GeV2O6 (P-1)
functional: r2SCAN+U
calculated least direct gap: 0.89 eV

monoclinic SnF2·H2O (Cm, No. 8)
functional: DFT-HSE06
calculated least direct gap: 4.91 eV

rhombohedral PdRuF6 (R-3, No. 148)
functional: DFT-HSE06
calculated least direct gap: 2.36 eV

monoclinic Ba4Hf3O8(O2)2 (C2/m, No. 12)
functional: DFT-HSE06
calculated least direct gap: 4.71 eV